Computed values

r2SCAN+rVV10 run on rhombohedral molybdenum tetraboride (R-3m, no. 166) finished: magnetic moment per atom = 0.00 μB/atom